{"compound": "bare GaN(10-10) surface", "system": "O atom (bonded to C) of intact adsorbed CoCp(CO)2, coverage 1.01 per nm²", "method": "r2SCAN+rVV10", "bond distance R(O–C) [Å]": 1.17, "vertical distance above the highest heavy atom of the adsorbate-free surface [Å]": 2.1}
{"compound": "F/AlN(0001) at θ = 0.75 F per surface Al", "system": "O atom (bonded to C, and to Al of the surface) of intact adsorbed acetylacetone (enol), coverage 1.00 per nm²", "method": "r2SCAN+rVV10", "remark": "the slab has an unscreened polarization field; a bond of the surface opens", "bond distance R(O–C) [Å]": 1.27, "O–Al(surf) bond length [Å]": 1.77, "vertical distance above the highest heavy atom of the adsorbate-free surface [Å]": -0.1}
{"compound": "amorphous Si3N4 terminated with 4.3 F and 4.3 NH per nm²", "system": "O atom (in C2H3O2; bonded to C; accepting an H bond from N) of reacted acetic acid (split into C2H3O2 (on Si) and H (on N)), coverage 0.86 per nm²", "method": "r2SCAN+rVV10", "remark": "one small patch, and a learned potential made the glass; the surface is metastable, as it has a lower form; other products may be lower", "bond distance R(O–C) [Å]": 1.23, "hydrogen-bond distance to the H of the donor N–H group [Å]": 1.68, "vertical distance above the highest heavy atom of the adsorbate-free surface [Å]": 0.9}
{"compound": "bare Cu2O(111) surface", "system": "O atom (in C11H19O2; bonded to C, and to Cu of the surface; one of 2 alike) of reacted 2,2,6,6-tetramethyl-3,5-heptanedione (enol) (split into C11H19O2 (on Cu) and H (on O)), coverage 0.81 per nm²", "method": "r2SCAN+rVV10", "remark": "another termination may be more stable; the surface is metastable, as it has a lower form; includes a rearrangement of the slab; other products may be lower", "bond distance R(O–C) [Å]": 1.28, "O–Cu(surf) bond length [Å]": 1.87, "vertical distance above the highest heavy atom of the adsorbate-free surface [Å]": 0.9}